LDA run on Y2Zr2N3 [C2/m], (001) surface, 5.5 Å film finished: electronic density of states near the Fermi level (within about 0.2 eV) = 1.002 states/eV per atom
r²SCAN run on L12 FePd3 [Pm-3m, #221], (311) facet, 6.9 Å thick film finished: surface energy per unit area = 1.83 J/m²
HSE12s run on TaNi4Al5 [P4/mmm], (110) surface, 6.0 Å film (remark: doubtful: it includes the strain energy of another functional's geometry) finished: surface energy per unit area = 1.98 J/m²
LDA run on cubic BHf4N3 [Pm-3m, #221], N(i)[0], pure-element reservoirs, 32-atom supercell (remark: doubtful: it includes the strain energy of another functional's geometry) finished: formation enthalpy = 0.78 eV
PBEsol run on RuCo3Cu [R3m], (11-20) surface, 6.3 Å film finished: workfunction = 4.60 eV
HSEsol+SOC run on orthorhombic B2La3N4 [Immm, #71] finished: calculated energy gap = 0.00 eV
r²SCAN run on tetragonal BiCa2Pd2 [P4/mbm, #127], (100) facet, 3.9 Å thick film finished: electronic density of states near the Fermi level (within about 0.2 eV) = 0.473 states/eV per atom
r²SCAN run on rhombohedral AgCu3Ni2Sn2 [R-3m, #166], (11-20) facet, 8.6 Å thick film finished: workfunction = 4.54 eV
vdW-DF3-opt1 run on orthorhombic Mo6Nb5Ta [Immm, #71], (001) facet, 6.8 Å thick film finished: workfunction = 4.78 eV
PBEsol run on cubic AuCuRhZn [F-43m, #216], (110) facet, 6.4 Å thick film finished: workfunction = 4.98 eV
mBEEF run on rhombohedral Cl6CsNb [R-3m, #166], Sn(Nb), substituted fraction x = 1/4 finished: total spin moment ms of the cell = 0.999 μ_B, maximum spin magnetic moment on a single atom = 0.100 μ_B
GAM run on orthorhombic Al3AsPSb [C222_1, #20], Sn(Al) (next to 2 P and 2 Sb), substituted fraction x = 1/12 finished: substitutional energy = 0.45 eV